{"formula": "Al5N2As3", "sg": "No. 160", "case": "same cell size and shape as Al5N2P3", "xc": "HSEsol", "density of states within about 0.2 eV of the Fermi energy [states/eV per atom]": 0.034}
{"formula": "delafossite ScCuO2", "sg": "R-3m", "case": "-3.6% uniaxial strain along [0001], other dimensions held", "xc": "r2SCAN meta-GGA", "elastic strain energy [meV/atom]": 22.31, "uniaxial stress σ (positive in tension) [GPa]": -15.52}